Formula, Symmetry, Case, Theory, Remark, Result
monoclinic O₂Zr, -, "C atom occupying an O lattice site complexed with a Ti atom occupying a Zr lattice site, charge -2, on the O site with 4 Zr at 2.15 to 2.27 Å, atom: O with 2 Zr at 2.01 to 2.09 Å and 1 Ti at 2.30 Å, 2.3 Å from the defect", r²SCAN, -, Bader charge of O (ground state) -1.28 e; change in the Bader charge of O (from the perfect crystal) 0.02 e
"(OH + H)/Si(100)-(2×1) (one pair per dimer, all OH on one side of the row)", -, "O atom (in a molecule with no bond to the surface; bonded to C; accepting 2 H bonds from O) of intact adsorbed acetone, adsorbed at a surface density of 0.85 × 10¹⁴ per cm²", r2SCAN on r2SCAN+rVV10 geometries, "the surface is metastable, as it has a lower form; at best metastable, as a reacted form is lower", Bader charge of O (ground state) -1.19 e
OZn, -, "Ag atom occupying a Zn lattice site complexed with a Zn monovacancy, in the q = -1 charge state", r²SCAN, -, "Bader charge of O (one atom 1.8 Å from the defect's centre) -1.04 e; Bader charge of O (mean over 2 atoms 2.3 Å from the defect's centre) -1.21 e; Bader charge of O (one atom 2.5 Å from the defect's centre) -1.14 e; Bader charge of Zn (mean over 2 atoms 2.8 Å from the defect's centre) 1.26 e; Bader charge of O (one atom 3.3 Å from the defect's centre, the lower in value of 2 sorts there) -1.24 e; Bader charge of O (mean over 2 atoms 3.3 Å from the defect's centre, the higher in value of 2 sorts there) -1.18 e"
"hydroxylated rutile SnO₂(110) slab, 4.7 terminal OH and 4.7 μ-OH per nm²", -, "surface O atom (bonded to 2 Sn, and to Zn of the adsorbate; 0.7 Å below the adsorbate-free surface's top heavy atom) beside the adsorbed product of the step O-ZnEt* + H2O → O-Zn(OH)* + C2H6 (earlier: ZnEt2 binds at O-H and loses Et as C2H6), adsorbed at a surface density of 0.78 × 10¹⁴ per cm²", r2SCAN on r2SCAN+rVV10 geometries, the product may have lower forms, "Bader charge of O (ground state) -1.26 e; Bader charge of O (with the core hole, counting its charge) -0.78 e"
HfO₄Si, I4₁/amd, "P atom occupying a Si lattice site complexed with an O monovacancy, in the q = -3 charge state", r²SCAN, -, Bader charge of O (mean over 2 atoms 3.2 Å from the defect's centre) -1.48 e; Bader charge of O (one atom 3.3 Å from the defect's centre) -1.49 e; Bader charge of Si (one atom 3.3 Å from the defect's centre) 3.18 e; Bader charge of O (mean over 3 atoms 3.4 Å from the defect's centre) -1.50 e; Bader charge of Si (one atom 3.4 Å from the defect's centre) 3.18 e; Bader charge of O (one atom 3.8 Å from the defect's centre) -1.50 e
alpha-Al2O3, R-3c, "F on O's site next to La on Al's site, charge +1, atom: O with 3 Al at 1.84 to 1.92 Å and 1 La at 2.47 Å, 2.5 Å from the defect", r²SCAN, -, Bader charge of O (ground state) -1.62 e; change in the Bader charge of O (from the perfect crystal) 0.05 e
"hydroxylated m-HfO₂(1̄11) surface with terminal OH, bridging OH and H₂O coverages of 2.3, 2.3 and 2.3 nm⁻²", -, "surface O atom (bonded to 3 Hf, and to O of the adsorbate; 1.7 Å below the adsorbate-free surface's top heavy atom) beside adsorbed atomic O, adsorbed at a surface density of 0.76 × 10¹⁴ per cm²", r2SCAN on r2SCAN+rVV10 geometries, -, Bader charge of O (ground state) -0.79 e
additional O atom in a-Ti₃₈B₂₅N₃₇, -, "single supercell, lowest-energy position, d(Ti) = 1.98, 2.00, 2.04, 2.15 Å", r²SCAN, "a most stable site has a host atom moved to another place, and a lower one may have been missed; a learned potential made the glass", Bader charge of O -1.32 e; rough partial volume of O 4.5 Å³; largest displacement of a host atom (one of N) 2.73 Å
"In₂O₃(111) (bixbyite, hydroxylated, bridging OH: 3.4 nm⁻²)", -, "surface O atom (bonded to H and In, and to Ga of the adsorbate; 0.8 Å above the adsorbate-free surface's top heavy atom) beside the adsorbed product of the step O-GaMe2* + H2O → O-GaMe(OH)* + CH4 (earlier: GaMe3 binds at O-H and loses Me as CH4), adsorbed at a surface density of 0.56 × 10¹⁴ per cm²", r2SCAN on r2SCAN+rVV10 geometries, the product may have lower forms, "Bader charge of O (ground state) -1.29 e; Bader charge of O (with the core hole, counting its charge) -0.84 e"
Mo(110)-(2×1) with 0.5 ML of O in threefold hollow sites, -, "surface O atom (bonded to H and 2 Mo; donating an H bond to O; 0.5 Å above the adsorbate-free surface's top heavy atom) beside reacted 2,2,6,6-tetramethyl-3,5-heptanedione (enol) (split into C11H19O2 (on Mo) and H (on O)), adsorbed at a surface density of 0.55 × 10¹⁴ per cm²", r2SCAN on r2SCAN+rVV10 geometries, other products may be lower, "Bader charge of O (ground state) -1.23 e; Bader charge of O (with the core hole, counting its charge) -0.84 e"
rhombohedral AlLaO₃, -, "Si atom occupying an Al lattice site complexed with a La monovacancy, charge -2, atom: O with 2 Al at 1.85 to 1.86 Å and 3 La at 2.59 to 2.67 Å, 2.7 Å from the defect", r²SCAN, -, Bader charge of O (ground state) -1.56 e; change in the Bader charge of O (from the perfect crystal) -0.01 e
"bare cubic TaN(100), distorted", -, "O atom (bonded to C and Si, and to Ta of the surface; O-C 1.43 Å, O-Si 1.84 Å, O-surface Ta 2.21 Å; one of 2 alike) of intact adsorbed Si(OEt)4, coverage 0.65 per nm²", r2SCAN on r2SCAN+rVV10 geometries, "the thin slab distorts; the surface is metastable, as it has a lower form", Bader charge of O (ground state) -1.34 e
HfZrO4, Pc, "Sr on Hf's site next to Ta on Hf's site, polar orthorhombic phase, Hf and Zr in alternate (001) planes, charge -1, atom: O with 1 Ta at 1.86 Å, 1 Zr at 2.19 Å and 1 Sr at 2.44 Å, 1.9 Å from the defect", r²SCAN, -, Bader charge of O (ground state) -1.22 e; change in the Bader charge of O (from the perfect crystal) 0.10 e
pristine hexagonal La₂O₃(0001), -, "O atom (bonded to C, and to La of the surface; accepting an H bond from O) of intact adsorbed hexafluoroacetylacetone (enol), adsorbed at a surface density of 0.83 × 10¹⁴ per cm²", r2SCAN on r2SCAN+rVV10 geometries, -, Bader charge of O (ground state) -1.25 e
cubic O₃Y₂, -, "F atom occupying an O lattice site complexed with a Si atom occupying an Y lattice site, charge state 0, at the Y site coordinated by 6 O at 2.25–2.33 Å", r²SCAN, -, Bader charge of O (one atom 1.9 Å from the defect's centre) -1.59 e; Bader charge of O (one atom 2.1 Å from the defect's centre) -1.59 e; Bader charge of O (one atom 2.2 Å from the defect's centre) -1.59 e; Bader charge of O (one atom 2.7 Å from the defect's centre) -1.42 e; Bader charge of O (one atom 2.8 Å from the defect's centre) -1.43 e; Bader charge of Y (one atom 3.3 Å from the defect's centre) 2.22 e
pristine Al(111), -, "O atom (in C4O4W; bonded to C; one of 4 alike) of the adsorbed product of the step W(CO)5* → W(CO)4* + CO* (earlier: W(CO)6 dissociates at its bond to CO), adsorbed at a surface density of 0.91 × 10¹⁴ per cm²", r2SCAN on r2SCAN+rVV10 geometries, the product may have lower forms, Bader charge of O (ground state) -1.14 e; range of the initial-state O 1s shifts over the like atoms (highest less lowest) 0.27 eV
"non-crystalline Si₂N₂O with 1.7 NH₂, 3.4 OH and 3.4 NH terminations per nm²", -, "O atom (bonded to C, and to Si of the surface) of intact adsorbed hexafluoroacetylacetone (enol), adsorbed at a surface density of 0.85 × 10¹⁴ per cm²", r2SCAN on r2SCAN+rVV10 geometries, "one small patch, and a learned potential made the glass; the surface is metastable, as it has a lower form; at best metastable, as a reacted form is lower", "Bader charge of O (ground state) -1.34 e; Bader charge of O (with the core hole, counting its charge) -0.78 e; adsorbate's gain of Bader electrons with the core hole (which overstates the charge transfer) 0.14"
InAs(110) (clean surface), -, "O atom (in CH3O; bonded to C, and to In of the surface) of the adsorbed product of the step MeOH → OMe* + H* (MeOH dissociates at a bond to H), adsorbed at a surface density of 0.64 × 10¹⁴ per cm²", r2SCAN on r2SCAN+rVV10 geometries, the product may have lower forms, "Bader charge of O (ground state) -1.18 e; Bader charge of O (with the core hole, counting its charge) -0.71 e; adsorbate's gain of Bader electrons with the core hole (which overstates the charge transfer) 0.31"
silanol-terminated α-quartz SiO₂(0001) slab (geminal SiOH: 9.7 nm⁻²), -, "surface O atom (bonded to H and Si, and to In of the adsorbate; donating an H bond to O; 0.2 Å below the adsorbate-free surface's top heavy atom) beside the adsorbed product of the step O-H* + InMe3 → O-InMe2* + CH4, adsorbed at a surface density of 0.70 × 10¹⁴ per cm²", r2SCAN on r2SCAN+rVV10 geometries, the product may have lower forms, "Bader charge of O (ground state) -1.51 e; Bader charge of O (with the core hole, counting its charge) -0.89 e"
β-Si₃N₄(101̄0) surface with 4.5 NH₂ and 4.5 NH groups per nm², -, "O atom (in O2; bonded to O, and to Si of the surface; accepting an H bond from N) of reacted O3 (split into H2NO (with NH2 from the slab, with no bond to the surface) and O2 (on Si)), adsorbed at a surface density of 0.76 × 10¹⁴ per cm²", r2SCAN on r2SCAN+rVV10 geometries, "other products may be lower; less sure, as electrons probably drifted into a level that the hole pulls down", "Bader charge of O (with the core hole, counting its charge) -0.47 e; adsorbate's gain of Bader electrons with the core hole (which overstates the charge transfer) 0.41"
monoclinic Ga₂O₃, -, "In atom occupying a Ga lattice site complexed with an interstitial Li atom, charge state +1, at the Ga site coordinated by 6 O at 1.94–2.07 Å", r²SCAN, -, Bader charge of O (one atom 0.6 Å from the defect's centre) -1.33 e; Bader charge of Ga (one atom 2.0 Å from the defect's centre) 1.97 e; Bader charge of Ga (one atom 2.4 Å from the defect's centre) 1.90 e; Bader charge of O (mean over 2 atoms 2.4 Å from the defect's centre) -1.31 e; Bader charge of O (one atom 2.6 Å from the defect's centre) -1.30 e; Bader charge of O (one atom 3.0 Å from the defect's centre) -1.33 e
an extra O atom in amorphous Ru72B28, -, "in one cell, at the most stable site, with nearby atoms Ru 2.02, Ru 2.06, Ru 2.08, Ru 2.24 Å away", r²SCAN, "a most stable site has a host atom moved to another place, and a lower one may have been missed; a learned potential made the glass", Bader charge of O -0.94 e; rough partial volume of O 7.4 Å³; largest displacement of a host atom (one of B) 2.78 Å
tetragonal SrTiO3, I4/mcm, "Ni on Ti's site, charge 0", r²SCAN, -, Bader charge of O (mean over 6 atoms 1.9 Å from the defect's centre) -1.20 e; Bader charge of Sr (mean over 8 atoms 3.3 Å from the defect's centre) 1.63 e; Bader charge of Ti (one atom 3.9 Å from the defect's centre) 2.29 e
"GaN(101̄0) with coadsorbed NH₂ and H, one on each first-layer Ga and N atom, respectively", -, "O atom (in C2H3O2, which has no bond to the surface; bonded to C; accepting 2 H bonds from N; one of 2 alike) of reacted acetic acid (split into C2H3O2 (with no bond to the surface) and H (on N)), adsorbed at a surface density of 1.01 × 10¹⁴ per cm²", r2SCAN on r2SCAN+rVV10 geometries, other products may be lower, "Bader charge of O (ground state) -1.28 e; Bader charge of O (with the core hole, counting its charge) -0.73 e; adsorbate's gain of Bader electrons with the core hole (which overstates the charge transfer) 0.13; range of the initial-state O 1s shifts over the like atoms (highest less lowest) 0.14 eV"
pristine W(110), -, "O atom (in OH; bonded to H, and to 3 W of the surface) of the adsorbed product of the step H2O → OH* + H* (H2O dissociates at a bond to H), adsorbed at a surface density of 0.88 × 10¹⁴ per cm²", r2SCAN on r2SCAN+rVV10 geometries, the product may have lower forms, "Bader charge of O (ground state) -1.35 e; Bader charge of O (with the core hole, counting its charge) -0.93 e; adsorbate's gain of Bader electrons with the core hole (which overstates the charge transfer) 0.45"
BeO, P6₃mc, WZ phase, r²SCAN, -, Bader charge of O (on the site beside 4 Be) -1.74 e; Bader charge of Be (on the site beside 4 O) 1.74 e
bare Si₀.₅Ge₀.₅(100) slab with surface dimers buckled in a p(2 × 2) pattern, -, "O atom (bonded to C) of intact adsorbed CO2, adsorbed at a surface density of 0.82 × 10¹⁴ per cm²", r2SCAN on r2SCAN+rVV10 geometries, one random arrangement of the alloy, Bader charge of O (ground state) -1.15 e
"Ge(100)-(2×1), with one OH and one H on each dimer, and every OH on the same side of the row", -, "surface O atom (bonded to Ge, and to Sn of the adsorbate; level with the adsorbate-free surface's top heavy atom) beside the adsorbed product of the step O-H* + Sn(NMe2)4 → O-Sn(NMe2)3* + HNMe2, coverage 0.78 per nm²", r2SCAN on r2SCAN+rVV10 geometries, the product may have lower forms, "Bader charge of O (ground state) -1.25 e; Bader charge of O (with the core hole, counting its charge) -0.77 e"
pristine Cu(111), -, "O atom (in C4CoO4; bonded to C; O-C 1.16 Å; one of 6 alike) of reacted Co2(CO)8 (split into 2 × C4CoO4 (on Cu)), adsorbed at a surface density of 1.14 × 10¹⁴ per cm²", r2SCAN on r2SCAN+rVV10 geometries, other products may be lower, "Bader charge of O (ground state) -1.14 e; Bader charge of O (with the core hole, counting its charge) -0.75 e; adsorbate's gain of Bader electrons with the core hole (which overstates the charge transfer) 0.87"
pristine Ir(111), -, "O atom (in C4H10AlO; bonded to C and Al, and to Ir of the surface) of the adsorbed product of the step AlMe2(OiPr) → AlMe(OiPr)* + Me*, adsorbed at a surface density of 0.98 × 10¹⁴ per cm²", r2SCAN on r2SCAN+rVV10 geometries, the product may have lower forms, "Bader charge of O (ground state) -1.27 e; Bader charge of O (with the core hole, counting its charge) -0.80 e; adsorbate's gain of Bader electrons with the core hole (which overstates the charge transfer) 0.51"
MgO, Fm-3m, "Na on Mg's site next to interstitial H, charge 0", r²SCAN, -, Bader charge of O (one atom 1.6 Å from the defect's centre) -1.48 e; Bader charge of O (mean over 2 atoms 2.1 Å from the defect's centre) -1.65 e; Bader charge of O (mean over 2 atoms 2.5 Å from the defect's centre) -1.65 e; Bader charge of Mg (mean over 2 atoms 2.6 Å from the defect's centre) 1.67 e; Bader charge of Mg (one atom 2.7 Å from the defect's centre) 1.67 e; Bader charge of Mg (mean over 2 atoms 2.8 Å from the defect's centre) 1.67 e
hydroxylated anatase TiO₂(001) at a terminal OH coverage of 4.7 nm⁻², -, "O atom (bonded to C and Si; accepting an H bond from O) of intact adsorbed Si(nPr)(OMe)3, adsorbed at a surface density of 0.78 × 10¹⁴ per cm²", r2SCAN on r2SCAN+rVV10 geometries, the real surface's full reconstruction is left out, "Bader charge of O (ground state) -1.39 e; Bader charge of O (with the core hole, counting its charge) -0.79 e; adsorbate's gain of Bader electrons with the core hole (which overstates the charge transfer) 0.16"